tetragonal barium molybdenum selenide BaMoSe4 (space group #88) by DFT-PBEsol -> volume 30.7 Å³/atom
orthorhombic Ba-Mg-Au-Zn compound BaMgAu2Zn (space group #22) by MACE-MPA-0 (machine-learned potential) -> volume 24.6 Å³/atom
orthorhombic Y-Cu-Sn compound Y2Cu2Sn (space group #65) by HISS -> volume 21.5 Å³/atom
monoclinic Ga2SeSTe (space group #9) by DFT (r2SCAN) -> volume 27.6 Å³/atom
V4GaGe (space group P4/mmm), +2% biaxial strain in the (001) plane by DFT (LDA) -> volume 13.4 Å³/atom
NbWSSe3 (space group P3m1) by BEEF-vdW -> volume 22.3 Å³/atom
tetragonal Sc4SiSe3 (space group #139), uniaxial strain ε = +2% along [100] by DFT (LDA) -> volume 19.4 Å³/atom
orthorhombic ordered Sr2Sb0.25As0.75 (space group #38) by DFT (r2SCAN) -> volume 34.2 Å³/atom
monoclinic CaGaAlSe2S2 (space group #4), biaxially strained by +1.6% in the (010) plane by r²SCAN+D3(BJ)-ATM -> volume 24.8 Å³/atom
tetragonal TaAs (tantalum arsenide) (space group #109), uniaxial strain ε = +1% along [001] by SOGGA11 -> volume 18.0 Å³/atom
tetragonal ordered AlP0.25As0.25Sb0.5 (space group #115) by SCAN+rVV10 -> volume 25.1 Å³/atom
berndtite (tin disulfide) (space group #164), uniaxial strain ε = +1.6% along [11-20] by r²SCAN+rVV10 -> volume 23.2 Å³/atom
hexagonal titanium gallium nitride Ti2GaN (space group #194) by r²SCAN+SOC -> volume 12.9 Å³/atom
MoN2 (space group P-6m2), -1% biaxial strain in the (0001) plane by B1WC -> volume 9.1 Å³/atom
tetragonal CaVO2H (space group #123) by BLYP (remark: not the ground state; doubtful) -> volume 10.8 Å³/atom
orthorhombic ordered Hf0.5Ti0.5Ge2 (space group #38), biaxially strained by -2.4% in the (001) plane by DFT-PBEsol -> volume 16.1 Å³/atom
trigonal zirconium molybdenum tungsten oxide ZrMoWO8 (space group #156) by vdW-DF-cx+U -> volume 16.3 Å³/atom
orthorhombic ordered Sr0.5Ca0.5HfO3 (space group #44) by DFT-PBEsol -> volume 13.1 Å³/atom
orthorhombic Mg-Zr compound Mg3Zr (space group #65) by PET-OMat-S (machine-learned potential) -> volume 22.4 Å³/atom
trigonal BaOsAsO6 (space group #149) by hybrid DFT (HSE06) (remark: not the ground state) -> volume 14.4 Å³/atom
hexagonal scandium copper indium silicide Sc3CuIn3Si2 (space group #189) by DFT (r2SCAN) -> volume 19.2 Å³/atom
AuZrPO5 (space group C2/c) by SevenNet-l3i5 (machine-learned potential) -> volume 14.4 Å³/atom
orthorhombic Y-Ir-Cu compound Y2Ir2Cu (space group #71), uniaxial strain ε = -3% along [010] by r²SCAN+SOC -> volume 19.4 Å³/atom
monoclinic Ga3AlNAs3 (space group #6), biaxially strained by +1% in the (001) plane by MACE-MPA-0+D3(BJ) (machine-learned potential) -> volume 19.3 Å³/atom